compound	space group	system	method	remark	result	measured
Sr23PbHf4O32	Cmmm	-	r2SCAN0	-	E_f -3.11 eV atom⁻¹	-
Ti2Te	Pnma	-	PBEsol	-	average volume per atom 18.4 Å3/atom	-
ScMg5	P-62m	-	r²SCAN	-	crystal density 2.01 g/cc; atomisation energy per atom 2.08 eV atom⁻¹; electronic density of states at the Fermi level N(EF) 0.589 per eV per atom	-
silver metaborate (AgBO2)	Cc	N(O) center	the study of a defect (r2SCAN, against HSE06's band edges, with one trapped carrier's self-interaction removed)	-	energy of formation of the defect with the Fermi energy at the gap centre, in the growth limit that favours it 4.45 eV	-
Cu5Au4Al	P-1	-	r²SCAN	-	crystal density 13.24 g/cc; signed distance to the hull of all other phases (positive above) 10 meV atom⁻¹; atomisation energy per atom 3.78 eV atom⁻¹; electronic density of states at the Fermi level N(EF) 0.29 per eV per atom	-
PtAuAsS2	Cmc2_1	-	r²SCAN	-	G 35 GPa; E 92 GPa	-
α-gallia	R-3c	-	NEVPT2	-	vertical excitation energy to the ⁴T2 state of Cr(III) 2.155 eV; ⁴A2→⁴T1(F) transition energy of Cr³⁺ 3.18 eV	-
stannite-type copper magnesium tin sulfide	-	-	r²SCAN	-	calculated VBM–CBM gap 0.61 eV	band gap 1.6 eV
Sr8Hg8OS15	P1	-	HSEsol	-	E_f -1.29 eV atom⁻¹	-
Zr12V12BC17	C2/m	no spin	r²SCAN	-	E_f -0.79 eV atom⁻¹	-
Ni3Sn-type Ti3In	-	-	r²SCAN	-	crystal density 5.97 g/cc; signed distance to the hull of all other phases (positive above) 20 meV atom⁻¹; atomisation energy per atom 4.29 eV atom⁻¹; electronic density of states at the Fermi level N(EF) 0.68 per eV per atom	-
Na4GaTiGe2O8(PO4)	Cc	-	r²SCAN	-	magnetic moment per atom 0.00 μ_B/atom	-
CaLaGa3OS6 (11-1) surface	P2_1	-	r²SCAN	-	surface energy σ 0.72 J/m^2	-
Cu2Hg3S4	C2/c	-	the study of doping limits (r2SCAN, against HSE06's band edges)	-	n-type pinning energy below the CBM 0.13 eV; E_pin(p-type) − E_VBM 0.06 eV; lower of the n-type and p-type doping limits 0.06 eV	-
Ti8C3N2	R-3m	-	r²SCAN	-	compression modulus 189 GPa	-
Zr3Ti2Si3	P63/mcm	wavelength: 633, thickness: 10	r2SCAN, for the best-conducting or the mean polarisation	above a zero of ε1 at 0.53 eV that is too damped to count	lowest plasmon energy (best-conducting or mean polarization) 17.56 eV	-